First-principles data

Calculations on a (111) slab of EuHg (Pm-3m) (terminated by a half-occupied layer of Hg, with Eu beneath) with DFT-r2SCAN yield an E$_{vac}$ − E$_{F}$ of 2.76 eV.

Calculations on a V$_\text{La}^{×}$ center in LaPt$_{5}$ (P6/mmm) (La-rich) with DFT-r2SCAN yield a formation energy of 6.33 eV.

With DFT-r2SCAN, we obtain for a small electron polaron in chalcopyrite MgSiAs$_{2}$ (I-42d) (remark: no self-trapped carrier was found) a trapping energy of 0.00 eV.

With DFT-HSE06, we obtain for an O$_\text{i}$ center in Ca$_{2}$Ta$_{2}$O$_{7}$ (C2/m) a trap level E$_{t}$ − E$_{v}$ (−1/−2) of 3.42 eV and a trap depth E$_{c}$ − E$_{t}$ (−1/−2) of 2.83 eV.

Calculations on a (101) slab of GeS (P4/nmm) (S-terminated, with Ge beneath) with r2SCAN+rVV10 yield an average surface stress (f$_{xx}$ + f$_{yy}$)/2 (positive in tension) of 1.4 N/m.

With r2SCAN with HSE06 band edges, we obtain for a Gd$_\text{Mg}$ center in ordered MgSe$_{0.5}$S$_{0.5}$ (P3m1) (site 1a at 0 0 0) (remark: further charges may be stable) a zero-phonon transition energy for hole capture by the q = 0 defect of 3.27 eV, a d$_{FC}$ (hole capture, initial charge state 0) of 0.40 eV, an average phonon energy for hole capture in charge state 0 of 36 meV, a Huang–Rhys factor S (lower bound, hole capture, q = 0) of 11.2, a classical energy barrier for hole capture by multiphonon emission at charge 0 of 5.06 eV and a peak photon energy emitted if hole capture by the 0 charge state is radiative of 2.86 eV.

Calculations on a (10-10) slab of PrPdPb (P-62m) (Pr-terminated, with Pd beneath) with DFT-r2SCAN yield an E$_{vac}$ − E$_{F}$ of 3.06 eV.

With DFT-HSE06, we obtain for the Ag$_\text{Zn}$-Al$_\text{Zn}$ associate in wurtzite ZnO (P6$_{3}$mc) a M$_{tot}$ (q = +1) of 1 μB and a M$_{tot}$ (q = 0) of 0 μB.